First-principles data

1. AlH(hfac) adsorbed on Al/Cu-terminated θ-CuAl2(101), hfac: hexafluoroacetylacetonate: RPBE//rev-vdW-DF2 (remark: the same calculation in rev-vdW-DF2 missed its lab check) formation energy (against Al(s), H2O(g), CH4(g), HF(g) and H2(g)) 9.97 eV
2. Ga$_{2}$O$_{3}$ glass, reaction Ga-O + HF → Ga-F + H-O of one molecule with one Ga-O bond, at one 1.84 Å bond picked as typical, with the attacked Ga bonded to 5 O, and the leaving O to 3 Ga at angles of 99° and 129° to the bond, at the transition state: r2SCAN+rVV10 (remark: a learned potential made the glass; other bonds change too; the attacked bond doesn't fully break) Bader charge of the attacked Ga 1.96 e, Bader charge of the leaving O -1.30 e, Bader charge of the molecule's F -0.79 e, Bader charge of the transferred H 0.64 e